Computed values

Si, Sb on a lattice site neighboring Cl at an interstitial site, defect charge of 0 by DFT (r2SCAN) (remark: such values missed their lab check; one k-point can split like atoms by about 0.3 eV; the frozen core may make Si's shifts 10 to 20% too large) -> Si 2p XPS binding energy shift from the pristine host (initial-state approximation, one atom 2.5 Å away from the defect center) -0.01 eV, Si 2p XPS binding energy shift from the pristine host (initial-state approximation, one atom 2.7 Å away from the defect center) -0.02 eV, Si 2p XPS binding energy shift from the pristine host (initial-state approximation, one atom 2.8 Å away from the defect center) 0.01 eV, Si 2p XPS binding energy shift from the pristine host (initial-state approximation, one atom 3.2 Å away from the defect center) 0.42 eV, Si 2p XPS binding energy shift from the pristine host (initial-state approximation, one atom 3.6 Å away from the defect center) 0.08 eV, Si 2p XPS binding energy shift from the pristine host (initial-state approximation, one atom 3.9 Å away from the defect center) -0.05 eV
α-quartz SiO$_{2}$, H at an interstitial site, defect charge of +1 by DFT (r2SCAN) (remark: such values missed their lab check; the frozen core may make Si's shifts 10 to 20% too large) -> initial-state chemical shift of the Si 2p binding energy with respect to the defect-free host, averaged over 2 atoms located 2.3 Å from the center of the defect 1.73 eV, initial-state chemical shift of the Si 2p binding energy with respect to the defect-free host, averaged over 2 atoms located 2.9 Å from the center of the defect 0.94 eV
4H-SiC, substitutional P on the Si site neighboring a C-site vacancy, 4H, q = -1, sites: C (4 Si at 1.89 Å) and Si (4 C at 1.89–1.90 Å) by DFT (r2SCAN) (remark: such values missed their lab check; the frozen core may make Si's shifts 10 to 20% too large) -> Si 2p XPS binding energy shift from the pristine host (initial-state approximation, one atom 2.0 Å away from the defect center) -0.29 eV, initial-state chemical shift of the Si 2p binding energy with respect to the defect-free host, averaged over 2 atoms located 2.4 Å from the center of the defect -0.89 eV, Si 2p XPS binding energy shift from the pristine host (initial-state approximation, one atom 3.0 Å away from the defect center) -0.45 eV, silicon 2p initial-state core-level shift (CLS) in binding energy with respect to the pristine crystal, for the one atom with the lower value among 2 inequivalent types 3.2 Å from the center of the defect -0.40 eV, Si 2p BE shift vs. defect-free bulk in the initial-state approximation (single atom 3.2 Å from the defect centre, higher-valued of 2 environments at this distance) -0.23 eV, Si 2p XPS binding energy shift from the pristine host (initial-state approximation, one atom 3.7 Å away from the defect center) -0.27 eV
beta-Si$_{3}$N$_{4}$, substitutional As on the Si site, defect charge of +1 by DFT (r2SCAN) (remark: such values missed their lab check; the frozen core may make Si's shifts 10 to 20% too large) -> initial-state chemical shift of the Si 2p binding energy with respect to the defect-free host, averaged over 2 atoms located 2.9 Å from the center of the defect 0.64 eV, initial-state chemical shift of the Si 2p binding energy with respect to the defect-free host, averaged over 2 atoms located 3.0 Å from the center of the defect 0.61 eV, initial-state chemical shift of the Si 2p binding energy with respect to the defect-free host, averaged over 4 atoms located 3.1 Å from the center of the defect 0.63 eV